formula, symmetry, system, theory, result, lab value
rutile VO₂, "P4₂/mnm, No. 136", -, PBEsol, unit-cell edge length a 4.537 Å; length of lattice vector c 2.806 Å, "a = 4.53, c = 2.869 Å (VO2 (R), rutile, polycrystal)"
ordered Si₀.₅Ge₀.₅, "Pmma, No. 51", "Bi replacing Ge (next to 2 Ge and 2 Si), 1 out of 16", PBE, unit-cell edge length a 4.020 Å; b 3.992 Å; length of lattice vector c 11.25 Å; mean dopant–neighbour distance over the 4 closest atoms 2.699 Å; volume change per atom 2.127 %, -
Hf₂CSn MAX phase, -, "Y replacing Hf, x_Y = 25%", PBEsol, average DOS within approximately ±0.4 eV of the Fermi level 0.333 states/eV per atom, -
NiCuAl₂, "P4/mmm, No. 123", "(110) surface plane, thickness t = 8.3 Å", PBE, average DOS within approximately ±0.2 eV of the Fermi level 0.381 states/eV per atom, -
ScLuO₃, -, "(001) thin film, film thickness ~12 Å, plane indexed on the ordered lattice, S replacing the outermost O atoms", PBE, E_vac − E_VBM 5.84 eV, -
BaSrNb2O6, Fm-3m, "neutral O vacancy, 30-atom cell, from the pure elements", MACE-MPA-0 (machine-learned potential), E_form 5.59 eV, -
NbReSi, P31m, "Ge substituting for Si (6-fold site), 1 in 9", PBEsol, average DOS within approximately ±0.4 eV of the Fermi level 0.498 states/eV per atom, -
ordered CuCl₀.₅I₀.₅, "Pmc2₁, No. 26", -, PBE, electron effective mass 0.19 m_e, -